DFT results

With HSE06, we obtain for a neutral Se-on-Ag antisite (site 1 of 2) in MgAg2TeSe4 [Imma] (32-atom cell) (remark: doubtful) a density of states within about 0.4 eV of the Fermi level of 0.146 states/eV per atom.
Calculations on orthorhombic Rh12TiAl3 [#42] with r2SCAN yield an energy of formation of -0.51 eV/atom.
With PBEsol, we obtain for a tetragonal FeCo2Al3(101) slab [#123] (10.7 Å slab) a net moment of 0.25 μB/atom.
Calculations on an As_S center (next to 2 S) in monoclinic NaTlS3 [#8] (1 in every 18 substituted) with HSE06 (remark: doubtful: it includes the strain energy of another functional's geometry) yield a substitution energy of 0.07 eV.
With HSE06, we obtain for the (100) surface of SrMnGe [P4/nmm] (6.0 Å film) (remark: doubtful: it includes the strain energy of another functional's geometry) a surface energy of 1.12 J/m2.
Calculations on orthorhombic Ga4Se3S [#31] with HSE06+D3(BJ) yield a calculated widest gap near the Fermi level of 1.962 eV and a calculated gap between filled and empty levels of 1.962 eV.
With HSE06, we obtain for trigonal SrAl2Ge2O8 [#147] a calculated band gap of 5.72 eV.
Calculations on the (100) surface of Zr3GaO [Cmcm] (6.9 Å film) with LDA yield a work function of 3.47 eV.